First-principles data

OTi12Zr6 [R-3m] by r2SCAN meta-GGA -> B_0 111 GPa
Y2NiIr [P21/m], (100) surface, no spin by r2SCAN meta-GGA -> γ_surf 1.00 J/m2